ordered In<sub>0.5</sub>Ga<sub>0.5</sub>Sb [Cm], ε<sub>biax</sub> = +2.4% in the (100) plane, all other strains zero | DFT (PBEsol) | E<sub>strained</sub> − E<sub>unstrained</sub>: 11.77 meV per atom | mean biaxial stress (tension positive): 2.427 GPa
Li<sub>2</sub>GeWO<sub>6</sub> [R-3], ε<sub>biax</sub> = +3.6% in the (10-10) plane | DFT-LDA | E<sub>strained</sub> − E<sub>unstrained</sub>: 27.41 meV per atom | mean biaxial stress (tension positive): 12.43 GPa
SnPb<sub>4</sub>S<sub>2</sub>Te<sub>3</sub> [C2/m], ε<sub>biax</sub> = +1% in the (001) plane | DFT-LDA | E<sub>strained</sub> − E<sub>unstrained</sub>: 2.050 meV per atom | mean biaxial stress (tension positive): 1.081 GPa
L10 NiFe [P4/mmm], +0.8% uniaxial strain along [001] | SevenNet-0 (machine-learned potential) | E<sub>strained</sub> − E<sub>unstrained</sub>: 0.336 meV per atom | stress along the uniaxial loading direction (positive for tension): 1.175 GPa
Sc2AlBiO6 [R3], -2% biaxial strain in the (0001) plane | DFT (PBEsol) | E<sub>strained</sub> − E<sub>unstrained</sub>: 10.79 meV per atom | mean biaxial stress (tension positive): -7.532 GPa
ordered GaAs<sub>0.8</sub>Sb<sub>0.2</sub> [R3m], uniaxial strain ε = +2.4% along [0001] | DFT (PBEsol) | E<sub>strained</sub> − E<sub>unstrained</sub>: 4.909 meV per atom | stress along the uniaxial loading direction (positive for tension): 2.828 GPa
MoSeS [P-3m1], uniaxial strain ε = -1% along [11-20] | rev-vdW-DF2 | E<sub>strained</sub> − E<sub>unstrained</sub>: 1.232 meV per atom | stress along the uniaxial loading direction (positive for tension): -1.948 GPa
stannite ZnCu<sub>2</sub>GeSe<sub>4</sub> [I-42m], ε<sub>biax</sub> = +3% in the (001) plane, all other strains zero | DFT (PBEsol) | E<sub>strained</sub> − E<sub>unstrained</sub>: 16.39 meV per atom | mean biaxial stress (tension positive): 3.909 GPa
magnesium tin oxide (MgSn<sub>2</sub>O<sub>3</sub>) [P2<sub>1</sub>/m], +2.4% [010] uniaxial strain, lateral dimensions fixed | PBE+D3(BJ) | E<sub>strained</sub> − E<sub>unstrained</sub>: 2.570 meV per atom | stress along the uniaxial loading direction (positive for tension): 2.296 GPa
CuNi2O3 [C2/m], -2.4% uniaxial strain along [001], other dimensions held | SevenNet-l3i5 (machine-learned potential) | E<sub>strained</sub> − E<sub>unstrained</sub>: 4.613 meV per atom | stress along the uniaxial loading direction (positive for tension): -6.659 GPa
intermetallic Ru<sub>7</sub>Ni<sub>3</sub> [Amm2], ε<sub>biax</sub> = -0.8% in the (100) plane | PET-OMat-S (machine-learned potential) | E<sub>strained</sub> − E<sub>unstrained</sub>: 2.850 meV per atom | mean biaxial stress (tension positive): -4.485 GPa
CsH2SbO4 [P21], -2.25% biaxial strain in the (001) plane, other dimensions held | MACE-MPA-0 (machine-learned potential) | E<sub>strained</sub> − E<sub>unstrained</sub>: 3.085 meV per atom | mean biaxial stress (tension positive): -1.248 GPa